{"compound": "GeGaSbS4", "space_group": "R3m", "method": "DFT (LDA)", "volume per atom [A^3/atom]": 20}
{"compound": "PF5", "space_group": "I4/m", "method": "PBE+D3(BJ)", "elastic stiffness constant C33 [GPa]": 171.4, "elastic stiffness constant C44 [GPa]": 7.21, "Poisson's ratio (Voigt–Reuss–Hill average)": 0.259}